Simulation summary

1. ordered In0.5Ga0.5Te [P-3m1], 2D form, 2L: DFT-LDA ionization potential 5.2 eV
2. alpha-gadolinium sesquisulfide, (001) surface, 22.6 Å thick film: r2SCAN meta-GGA ionization potential 4.5 eV
3. Na2PdH6 [Fm-3m], (111) surface, 8.3 Å film: HSE12s ionization potential 6.4 eV
4. ordered In0.5Al0.5P0.5As0.5 [Cm], (010) surface, 10.2 Å thick film: HSE06 hybrid DFT ionization potential 5.7 eV
5. CuAlSSe [Cc], (010) surface, 15.3 Å thick film: DFT-LDA ionization potential 5.6 eV
6. Ba2PI [R-3m], (11-20) surface, 11.7 Å thick film: HSE06 hybrid DFT ionization potential 3.4 eV
7. silver indium sulfide (AgInS2) [Pna21], (100) surface, 3.5 Å thick film: r2SCAN+D4 ionization potential 5.8 eV
8. Tl2HgSnTe4 [I-42m], (100) surface, 8.4 Å thick film: GGA-PBEsol ionization potential 5.2 eV
9. K2TiF5 [Immm], (100) surface, 9.9 Å thick film: HSE06 hybrid DFT ionization potential 3.4 eV
10. ordered Hg0.25Zn0.75S0.75Se0.25 [R3m], (11-20) surface, 3.9 Å thick film: r2SCAN meta-GGA ionization potential 6.1 eV
11. CaPS3, neutral vacancy on the Ca sublattice in a sheet, 40-atom supercell: GGA-PBEsol ionization potential 6.7 eV
12. hafnium oxide (HfO2) [Pmn21], (100) surface, 8.5 Å thick film: HSE12s ionization potential 6.4 eV